First-principles data

step AlI* → Al* + I* on the Al/Rh-terminated RhAl(110) surface with a P precoverage of 7.9 nm⁻², supercell area of 1.01 nm²; harmonic transition-state theory on rev-vdW-DF2 (remark: this method missed its lab check on clean surfaces' barriers; the surface itself rearranges; the layer rearranges into a lower form than its reference; the layer has a lower arrangement that the search missed; counts from the reactant's rearranged layer; the search may have missed a lower arrangement of the layer); log10 of the rate constant of the forward reaction in s⁻¹ at 200 °C -2.6; log10 of the rate constant of the forward reaction in s⁻¹ at 300 °C 0.0; log10 of the rate constant of the forward reaction in s⁻¹ at 400 °C 1.9
alpha-cristobalite SiO$_{2}$ (101) surface carrying 4.9 × 10¹⁴ single silanols/cm², band of the Si-O stretch of OH bonded to Ru and Si (one mode per cell) at the reacting site after the step O-Ru(C5H5)* + HCOOH → O-Ru(O2CH)* + CpH (earlier: RuCp2 binds at O-H and loses Cp as CpH), 1.6 nm² surface cell; r2SCAN+rVV10 (remark: not checked against measurements; the product may have lower forms; less sure, as it couples to atoms that were held); per-cell infrared absorption intensity for light polarized normal to the surface 21 km/mol
diamond cubic Si (Fd-3m), Sn on Si's site next to interstitial Cu, charge 0, spin 1/2, about C2v symmetry, nucleus: Si with 4 Si at 2.35 to 2.36 Å, 4.8 Å from the atom with the most spin, mean of 2 alike; HSE (remark: probably depends on the cell's size; the isotropic part lacks core polarization); weakest principal silicon-29 hyperfine coupling -74.3 MHz; ²⁹Si A-tensor principal component of second-largest magnitude -74.3 MHz; silicon-29 hyperfine interaction along the principal axis of strongest coupling -81.4 MHz
OZn, lithium-silver pair (Li$_{i}$–Ag$_{Zn}$), charge +1, spin 1/2, about Cs symmetry, nucleus: O with 3 Zn at 1.95 to 1.99 Å and 1 Ag at 2.03 Å, 2.03 Å from the atom with the most spin; HSE; Fermi contact hyperfine coupling a$_{iso}$ of ¹⁷O -23.4 MHz; anisotropic part b of the ¹⁷O hyperfine interaction (A∥ = a$_{iso}$ + 2b) -30.3 MHz; electric quadrupole interaction constant eQV_zz/h of O-17 -2.88 MHz; EFG asymmetry parameter η 0.26; integrated spin magnetization in the atom's Voronoi volume 0.180 electrons; spin-up minus spin-down s occupation in the atom's PAW sphere 0.004 electrons
fluorinated monoclinic HfO$_{2}$($\bar{1}$11) at a coverage of 18.3 F nm⁻², one impact of a neutral 50 eV Kr atom, 0° off-normal, 0 K slab, initial line of flight 1.14 Å from F (1.0 Å above z = 0) and 1.30 Å from Hf (0.5 Å below), depth z positive into the slab from the outermost host atom; r2SCAN molecular dynamics (remark: one trajectory, not a mean); slab kinetic energy at 1.2 fs 0.00 eV; slab kinetic energy at 7.3 fs 0.00 eV; slab kinetic energy at 13.4 fs 0.05 eV; slab kinetic energy at 19.6 fs 1.39 eV; slab kinetic energy at 26.4 fs 7.24 eV; slab kinetic energy at 34.1 fs 6.78 eV
reaction RhO(MeCp)* → RhO* + (MeCp)* on Rh(100); harmonic transition-state theory on RPBE//rev-vdW-DF2; log10 of the site-normalized backward rate constant in s⁻¹ at unit coverages, 300 °C 4.8
AlN, vacancy-carbon pair (V$_{Al}$–C$_{N}$), M$_{tot}$ = 1 μ_B at q = -1, M$_{tot}$ = 0 μ_B at q = -2; HSE (remark: one charge is never the lowest (negative U); such barriers missed their lab check, and real ones can be far lower); ΔE$_{b}$ for e⁻ capture (Marcus), initial charge state -1 2.50 eV; Marcus barrier for hole capture in charge state -2 1.15 eV
alpha-Al$_{2}$O$_{3}$ (No. 167), zinc-magnesium pair (Zn$_{Al}$–Mg$_{Al}$), charge +1, spin 3/2, about C1 symmetry, nucleus: O with 3 Al at 1.84 to 1.96 Å and 1 Zn at 1.93 Å, 6.58 Å from the atom with the most spin; PBEsol on HSE06 geometries; Fermi contact hyperfine coupling a$_{iso}$ of ¹⁷O -5.50 MHz; anisotropic part b of the ¹⁷O hyperfine interaction (A∥ = a$_{iso}$ + 2b) -8.31 MHz; electric quadrupole interaction constant eQV_zz/h of O-17 -4.13 MHz; integrated spin magnetization in the atom's Voronoi volume 0.153 electrons